DFT results

r²SCAN on r²SCAN+rVV10 geometries run on vacuum-separated HfO2 (111) slab containing 5 cation planes and constructed from the non-centrosymmetric orthorhombic structure (space group Pca2_1), polarization along c, HCl adsorbed on both sides, 3 per side per 45 Å² surface cell (remark: not checked against measurements; sensitive to the arrangement of H) finished: vacuum level of the positively polarized surface relative to the negatively polarized surface = -1.69 eV
ωB97X-D3(BJ) run on activated complex in the gas-phase reaction between H2O and cyclic OSiH2OSiH2 yielding HOSiH2OSiH2OH, singlet path; second reactant: a molecular model of a siloxane ring of two Si; surface modeled: silica finished: H-O distance (breaking bond) = 1.08 Å, H-O Mayer bond order (breaking bond) = 0.68, Si-O distance (breaking bond) = 2.00 Å, Si-O Mayer bond order (breaking bond) = 0.59, forming H–O bond length = 1.39 Å, Mayer bond order (MBO) of the H–O bond being formed = 0.27
harmonic transition-state theory on RPBE//rev-vdW-DF2 run on surface reaction SiIN(CH3)2_ads → N(CH3)2_ads + SiI_ads on tetragonal WSi2(112), Si termination finished: log10 k_f(200 °C) in s⁻¹ = 12.8, log10 k_f(300 °C) in s⁻¹ = 12.9, log10 k_f(400 °C) in s⁻¹ = 12.9, base-10 logarithm of the per-site reverse rate constant in s⁻¹ at 300 °C and unit coverages = 8.0
rev-vdW-DF2//r²SCAN+rVV10 run on bare TiN(100) slab, hexafluoroacetylacetone (enol) adsorbed, supercell area of 1.16 nm² (remark: not checked against measurements) finished: molecular adsorption energy (negative if bound) = -2.72 eV
r²SCAN-D4//ωB97X-D3(BJ) run on the gas-phase dissociation Zn(NHMe) → Zn + NHMe (remark: not checked against measurements) finished: dissociation energy at 0 K = 0.72 eV
ωB97M-V//ωB97X-D3(BJ) run on gas-phase bond cleavage in InH2Cl⁻ yielding InHCl + H⁻ (remark: not checked against measurements) finished: 0 K dissociation energy = 3.24 eV
r²SCAN with semicore states run on a-InGaZnO4 obtained at a quenching rate of 3 K ps⁻¹, O atom (bonded to 2 In and 1 Ga at 1.86 to 2.17 Å), no defects, quench #8 (remark: such values missed their lab check; a learned potential made the glass) finished: NQCC C_Q for ¹⁷O = 5.46 MHz
B2GP-PLYP-D3(BJ)//ωB97X-D3(BJ) run on gaseous CH3CF3, name: 1,1,1-trifluoroethane finished: IE_v = 13.82 eV, IP_ad = 12.31 eV
transition-state theory with Eckart tunneling on ωB97M-V//ωB97X-D3(BJ) run on vapor-phase ligand metathesis of TaBr5 with AlH3 giving TaHBr4 and AlH2Br (remark: not checked against measurements; in ωB97M-V at 300 °C it's limited by collisions, so only an upper bound; overstated, as the saddle lies below the reactants) finished: log10 of the ratio of reaction rate to collision rate at 100 °C in the high-pressure limit = 0.0, log10 of the ratio of reaction rate to collision rate at 200 °C in the high-pressure limit = 0.0, log10 of the ratio of reaction rate to collision rate at 300 °C in the high-pressure limit = 0.0, log10 of the ratio of reaction rate to collision rate at 400 °C in the high-pressure limit = 0.0
rev-vdW-DF2 run on Co(CH3NC(CH2)NCH3)(Me-amd) adsorbed on Si-terminated CoSi2(111), Me-amd: N,N'-dimethylacetamidinate finished: total net Bader charge summed over the adsorbate atoms = -1.81 e, ΔWF on adsorption, 1.49 nm² per adsorbate = -1.50 eV, highest harmonic wavenumber of the adsorbate = 3172 cm⁻¹
r²SCAN+rVV10 run on wurtzite Al0.67Sc0.33N with 33.3% Ga on the cation sublattice, zero stress, one Sc16Al16Ga16N48 special quasirandom structure (SQS), single-domain (remark: not checked against measurements) finished: piezoelectric constant e33 = 2.10 C/m², piezoelectric constant e31 = -0.65 C/m², piezoelectric constant e15 = -0.26 C/m², e31,f = -1.86 C/m²
scalar-relativistic LDA run on isolated C⁰–As⁰ atom pair, lowest state found, E(AB) − E(A) − E(B) (remark: not checked against measurements) finished: interaction potential at an internuclear distance of 1.5 Å = -5.189 eV
r²SCAN on HSE06 geometries run on α-quartz silicon(IV) oxide in P3221, No. 154, point defect Ag(Si), charge 0, spin 1/2, about C2 symmetry, nucleus: O with 1 Si at 1.65 Å and 1 Ag at 2.05 Å, with the most spin, mean of 2 alike (remark: HSE06, which gave the structure, may spread the hole too far; in a test radical the isotropic part was over 25% off the all-electron value) finished: ¹⁷O isotropic hyperfine coupling constant = -41.5 MHz, ¹⁷O dipolar hyperfine coupling T (A∥ = a_iso + 2T) = -64.9 MHz
DFT-HSE06 run on MgO in Fm-3m, Na on Mg's site (remark: not checked against measurements) finished: emission FWHM at 300 K for electron capture in charge state 0 = 0.64 eV
RPBE run on the Σ9 (221)[1-10] symmetric tilt grain boundary in CsCl-type NiAl, pulled along its normal at 0 K with the lateral lattice held, 56-site bicrystal 4.0 Å across at its narrowest with boundaries 14 Å apart, 450 eV cutoff, strain counted from the clean bicrystal's length, tension positive (remark: a lower structure of the boundary may exist) finished: normal stress σ_n (ε = 0%) = -0.2 GPa, normal stress σ_n (ε = 3%) = 5.5 GPa, normal stress σ_n (ε = 6%) = 10.1 GPa, normal stress σ_n (ε = 9%) = 13.6 GPa, normal stress σ_n (ε = 12%) = 16.0 GPa, normal stress σ_n (ε = 15%) = 17.3 GPa
r²SCAN+rVV10 with HSE06 band edges run on 2H-tungsten(IV) selenide, point defect P(W), growth conditions chosen to minimise the dopant's formation energy, chemical potentials of -0.17 eV (P) and -1.83 eV (W) referenced to the elements (remark: the defect may not keep this charge in a larger cell; not checked against measurements) finished: defect formation energy at the valence band maximum (q = +1) = 2.78 eV
DD-r²SCAN run on diamond cubic Si in Fd-3m, interstitial H next to interstitial O, net spin 0 μB at charge +1 and 1 μB at charge 0 (remark: one charge is never the lowest (negative U); such values missed their lab check) finished: emission FWHM at 0 K for electron capture in charge state +1 = 0.08 eV, full width at half maximum of the emission band at 0 K for hole capture at charge 0 = 0.13 eV
PBEsol ΔSCF on r²SCAN+rVV10 geometries run on Si0.5Ge0.5(100)-(2×1), with one H on each dimer atom, F atom (in CF2; bonded to C; one of 2 alike) of reacted CF2 (inserted into a surface Ge-Si bond), coverage 0.82 per nm² (remark: not checked against measurements; one random arrangement of the alloy; other products may be lower) finished: ΔE_B(F 1s) relative to C-bonded F in CF2 gas = -4.78 eV
r²SCAN+rVV10 run on HfF4 (100) with one HfF4 unit added, ligand transfer F* + BCl3 → Cl* + BFCl2, which hands Cl to the added Hf atom (originally bonded to 6 F), cell area 1.52 nm² (remark: not checked against measurements) finished: E_ads of the reactant prior to reaction (more negative = stronger binding) = -0.95 eV, E_rxn, isolated reactants to isolated products = -0.34 eV, reaction energy before product desorption, relative to the separated reactants = -0.68 eV, product desorption energy = 0.34 eV
r²SCAN+rVV10 run on (0001)-oriented α-Al2O3 with 2.9 HBr/nm² adsorbed on a previously adsorbate-free surface, cell area 1.37 nm² (remark: from a provisional projection) finished: mean ICOHP for H-O pairs where the added H binds to 1 O = -8.96 eV, ICOBI-derived mean bond order of H–O bonds formed by added H having 1 O in the first coordination shell = 0.76
HSE06-D3//r²SCAN+rVV10 run on ZnEt2 adsorbed on bare InP(110), coverage 0.68 × 10¹⁴ cm⁻², molecular state (remark: the same calculation in r2SCAN+rVV10 missed its lab check) finished: adsorption energy, defined as E(adsorbate/surface) − E(surface) − E(free adsorbate) = -1.28 eV
HSE06-D3//r²SCAN+rVV10 run on AlMe2Cl adsorbed on bare rutile GeO2(110), coverage 0.93 × 10¹⁴ cm⁻², molecular state (remark: not checked against measurements; depends on the slab's thickness; at best metastable, as a reacted form is lower in r2SCAN+rVV10) finished: adsorption energy with respect to 1/2 (AlMe2Cl)2(g) = -1.74 eV
rev-vdW-DF2 run on NH2NH adsorbed on Rh(111) precovered with 6.0 Cl per nm², 1.01 nm² cell finished: total net Bader charge summed over the adsorbate atoms = -0.06 e, work function change upon adsorption, ΔΦ = -0.28 eV, highest harmonic wavenumber of the adsorbate = 3330 cm⁻¹
ωB97X-D3(BJ) run on gaseous SiF2(OH)⁻, singlet, anion of: difluoro(hydroxo)silicon finished: ZPE = 0.497 eV, lowest harmonic frequency = 176 cm⁻¹, harmonic wavenumber of the highest-frequency mode = 3830 cm⁻¹
PBEsol + harmonic transition-state theory on rescaled r²SCAN geometries and vibrations run on one fluorine atom introduced into the amorphous TaN structure, averaged over cells, tunneling neglected (remark: not checked against measurements; an unconverged hop may be higher; leaves out a cell with no converged saddle; for H in metallic glasses such barriers are mostly above the measured ones; a learned potential made the glass; may be off by several orders of magnitude) finished: diffusion coefficient at 25 °C as log₁₀(D/(m²/s)) = -52.9, diffusion coefficient at 100 °C as log₁₀(D/(m²/s)) = -43.6, diffusion coefficient at 400 °C as log₁₀(D/(m²/s)) = -27.1
scalar-relativistic CCSD(T) run on isolated Al⁰–I⁰ atom pair, lowest-energy state found, classical scattering from the repulsive branch, as a function of c.m. collision energy (remark: not checked against measurements; less sure, as one determinant describes the pair poorly) finished: momentum-transport cross section for collisions at 1000 eV = 1.23 Å², momentum-transport cross section for collisions at 3000 eV = 0.578 Å²
PBE0-D3(BJ)//ωB97X-D3(BJ) run on the gas-phase dissociative ionization e⁻ + aniline → Ph⁺ + NH2 + 2 e⁻ finished: 0 K thermochemical limit for the reaction = 12.65 eV
r²SCAN on HSE06 geometries run on aluminium nitride, O(N)-V(Al), charge 0, spin 1, about Cs symmetry, nucleus: Al with 4 N at 1.87 to 1.89 Å, 1.87 Å from the atom with the most spin, mean of 2 alike, the lower in isotropic coupling's size of 2 such (remark: the sign means little, as η is near 1) finished: e²qQ/h of ²⁷Al = 2.51 MHz
r²SCAN-D4//ωB97X-D3(BJ) run on reaction MoCl4(OH)(g) + e⁻ → MoCl4(g) + OH⁺(g) + 2e⁻ (remark: not checked against measurements) finished: 0 K thermochemical limit for the reaction = 15.65 eV
HSE06 on r²SCAN+rVV10 geometries run on a free-standing (001) film of 2 cation layers cut from polar orthorhombic (Pca21) ZrO2, polar axis c, with 1 × (OH⁻ added on the positive face and H⁺ added on the negative face) per 27 Å² cell (remark: not checked against measurements; it may have no barrier to the lower form; sensitive to the arrangement of H; only metastable) finished: vacuum level of the positively polarized surface relative to the negatively polarized surface = 0.27 eV
DFT-PBEsol run on MgO (rock salt), (001) film clamped to the lattice of TiN, space group Fm-3m (remark: not checked against measurements; functionals give different space groups) finished: lowest zone-centre optical mode frequency (16-atom cell, LO–TO splitting neglected) = 273 cm⁻¹, Gamma-point frequency of the top optical branch (16-atom cell, nonanalytic term omitted) = 561 cm⁻¹
ωB97M-V/SMD//B3LYP-D4 run on the aqueous cleavage of the Si-N bond of Si(NH2)3-N(CH3)SiH3 (a cluster model of SiCN) by OH⁻, 3 further explicit waters, etchant at 1 mol/L, associative path (remark: this method missed its lab check; ωB97M-V's Si-N barriers are far below those from measured etch rates) finished: in vacuo electronic energy contribution to the free energy of activation at 25 °C = -58.0 kJ/mol, solvation part of ΔG_act (continuum model, T = 25 °C) = 52.4 kJ/mol, zero-point component ΔE_ZPE of the Gibbs activation energy at 25 °C = 12.9 kJ/mol, thermal enthalpy contribution to the Gibbs free energy of activation at 25 °C = -3.3 kJ/mol, entropic contribution (−TΔS‡) to the Gibbs free energy of activation at 25 °C = 60.3 kJ/mol